Calculated properties

r²SCAN gives the (101̄0) surface plane of w-indium(III) nitride (12.3 Å slab) (remark: doubtful: it includes the strain energy of another functional's geometry) a specific surface energy of 1.45 J/m^2. LDA predicts that the scandium indium nitride Sc₂InN₃ (I4/mmm) has a calculated direct gap Eg,dir of 0.460 eV. LDA gives a nanosheet of CdI2-type ferrous iodide (3 ML) a DOS within ~0.2 eV of EF of 1.409 states/eV per atom, a degree of spin polarisation around EF of -99.74 % and a maximum local spin moment of 3.415 μB. PET-OMat-S (machine-learned potential) predicts that intermetallic PtNiAl₂ (Pmn2₁) (remark: without LO-TO splitting) has a highest Γ-point phonon frequency of 342 1/cm. PBEsol gives LaVN₂F₂ (Imma) a calculated direct gap Eg,dir of 1.365 eV. PBE gives the (100) surface plane of cobalt nickel silicide CoNi₂Si₆ (I4/mmm) (5.7 Å slab) a work function Φ of 4.93 eV. PBEsol predicts that Ti4C3N (R-3m) has a mean atomic volume of 9.7 Å3/atom. PBE predicts that the (001) surface plane of titanium antimonide Ti₂Sb (I4/mmm) (22.2 Å slab) has a specific surface energy of 0.90 J/m^2. PW91 predicts that the (010) surface of In4Sn (C2/m) (7.1 Å film) (remark: doubtful: it includes the strain energy of another functional's geometry) has a specific surface energy of 0.34 J/m^2. PBE+D3(BJ) gives TiS₂ (titanium(IV) sulfide) (P3̄m1) a mean Fermi speed of 3.344 10⁵ m/s. r²SCAN gives BiVO₄ (bismuth orthovanadate) (P4/nbm) (remark: doubtful) a CBM effective mass of 0.93 mₑ. PBE gives a substitutional Sr impurity at the Rb site (site 1 of 2) in rubidium calcium tin chloride Rb₂CaSnCl₆ (R3) (on 1 of 6 sublattice sites) an average distance from the dopant site to its 6 nearest neighbors of 2.930 Å and a relative variation of the volume per atom of 1.021 %.